Calculated properties

We ran r2SCAN+rVV10 on the band of the Si-H stretch of SiH bonded to three Si (3 modes per cell) at the reacting site before the step Si-H* + Si(nPr)Cl3 → Si-Si(nPr)Cl2* + HCl on 2×1-reconstructed (100) face of silicon with one hydrogen atom chemisorbed on every dimer atom (cell covering 1.2 square nanometres) (remark: not checked against measurements; this method's intensities are noisy on Si and Ge, and weak ones by twofold or more) and found that its IR intensity per cell with the field normal to the surface is 56 km/mol.
When the band of the bend of OH bonded to Si (2 modes per cell) at the reacting site before the step O-HfCl3* + H2O → O-HfCl2(OH)* + HCl (earlier: HfCl4 binds at O-H and loses Cl as HCl) on low-cristobalite SiO2(101) (single-silanol coverage: 4.9 nm⁻²) (cell covering 1.6 square nanometres) is calculated with PBEsol (remark: not checked against measurements; less sure, as it couples to atoms that were held; rough, from few k-points), the IR intensity per cell summed over both in-plane directions is 370 km/mol.
When the band of the O-C stretch of CH3 bonded to O (one mode per cell) at the reacting site after the step N-H* + Hf(MeCp)2Me(OMe) → N-Hf(MeCp)2(OMe)* + CH4 on β-Si3N4(0001) surface terminated with 6.0 NH2 and 6.0 NH per nm² (cell covering 1.5 square nanometres) is calculated with rev-vdW-DF2 (remark: not checked against measurements; the product may have lower forms), the IR intensity per cell with the field normal to the surface is 1.3 km/mol.
When the band of the wag of OH2 bonded to Hf (mixed with the rock of OH2 bonded to Hf; bend of OH bonded to two Hf; the lower in wavenumber of 2 such; one mode per cell) on OH-covered monoclinic HfO2(-111) (2.3 terminal OH nm⁻², 2.3 bridging OH nm⁻², 2.3 H2O nm⁻²) (cell covering 1.3 square nanometres) is calculated with rev-vdW-DF2 (remark: not checked against measurements), the IR intensity per cell with the field normal to the surface is 100 km/mol.